First-principles data

[r²SCAN+U] BiCoTeO6 (space group P-31c): mean phonon frequency (Bi) = 93 cm-1, mean phonon frequency (Co) = 343 cm-1, mean phonon frequency (Te) = 256 cm-1, mean phonon frequency (O) = 463 cm-1
[DFT (r2SCAN)] orthorhombic La5Ge2C2 (space group Pbam): mean phonon frequency = 193 cm-1, Debye temperature of the mean phonon frequency = 371 K, widest phonon gap = 760 cm-1, zero point energy = 36.0 meV/atom, isochoric specific heat at 298 K = 0.236 J/(g K)
[DFT (r2SCAN)] orthorhombic SrMg2O3 (space group Immm): mean phonon frequency (Sr) = 132 cm-1, mean phonon frequency (Mg) = 366 cm-1, mean phonon frequency (O) = 401 cm-1
[DFT (r2SCAN)] elpasolite Rb2NaAlF6 (space group Fm-3m): mean phonon frequency (Rb) = 98 cm-1, mean phonon frequency (Na) = 199 cm-1, mean phonon frequency (Al) = 454 cm-1, mean phonon frequency (F) = 291 cm-1
[r²SCAN+U] tetragonal MgNi2O4 (space group I41/a): mean phonon frequency (Mg) = 344 cm-1, mean phonon frequency (Ni) = 309 cm-1, mean phonon frequency (O) = 468 cm-1
[DFT (r2SCAN)] rhombohedral Ca4IrO6 (space group R-3c): mean phonon frequency (Ca) = 215 cm-1, mean phonon frequency (Ir) = 193 cm-1, mean phonon frequency (O) = 386 cm-1
[DFT (r2SCAN)] AgZnF6 (space group P-31c): mean phonon frequency (Ag) = 231 cm-1, mean phonon frequency (Zn) = 193 cm-1, mean phonon frequency (F) = 277 cm-1
[DFT (r2SCAN)] monoclinic CsLuW2O8 (space group P2/c): mean phonon frequency (Cs) = 61 cm-1, mean phonon frequency (Lu) = 132 cm-1, mean phonon frequency (W) = 194 cm-1, mean phonon frequency (O) = 465 cm-1
[r²SCAN+U] monoclinic MnFeF5 (space group C2/c): mean phonon frequency (Mn) = 192 cm-1, mean phonon frequency (Fe) = 282 cm-1, mean phonon frequency (F) = 272 cm-1
[DFT (r2SCAN)] orthorhombic TeO2 (space group Fdd2): mean phonon frequency (Te) = 170 cm-1, mean phonon frequency (O) = 415 cm-1
[r²SCAN+U] monoclinic AgMo3O6(PO4)2 (space group P21/m): mean phonon frequency (Ag) = 65 cm-1, mean phonon frequency (Mo) = 274 cm-1, mean phonon frequency (P) = 646 cm-1, mean phonon frequency (O) = 482 cm-1
[DFT (r2SCAN)] monoclinic Ga2Al3O8 (space group C2/m): mean phonon frequency (Ga) = 230 cm-1, mean phonon frequency (Al) = 387 cm-1, mean phonon frequency (O) = 499 cm-1
[r²SCAN+rVV10] triclinic Sb2S3 (space group P-1): mean phonon frequency (Sb) = 117 cm-1, mean phonon frequency (S) = 220 cm-1
[r²SCAN+rVV10] monoclinic In3AsTe3 (space group Cm): mean phonon frequency = 116 cm-1, Debye temperature of the mean phonon frequency = 222 K, widest phonon gap = 13 cm-1, zero point energy = 21.5 meV/atom, isochoric specific heat at 298 K = 0.211 J/(g K)
[DFT (r2SCAN)] zircon-type LuVO4 (space group I41/amd): mean phonon frequency (Lu) = 127 cm-1, mean phonon frequency (V) = 435 cm-1, mean phonon frequency (O) = 438 cm-1
[DFT (r2SCAN)] orthorhombic Pb2(CO3)F2 (space group Pbcn): mean phonon frequency (Pb) = 75 cm-1, mean phonon frequency (C) = 974 cm-1, mean phonon frequency (O) = 458 cm-1, mean phonon frequency (F) = 210 cm-1